First-principles data

Within r2SCAN meta-GGA, 2H-copper(I) chromite ((0001) plane strained biaxially by -1.5%) is found to have a magnetic moment of 0.75 μB/atom.
TiMoPt4Ag2 [P-4m2] was studied in r2SCAN meta-GGA, where its magnetic moment equals 0.50 μB/atom.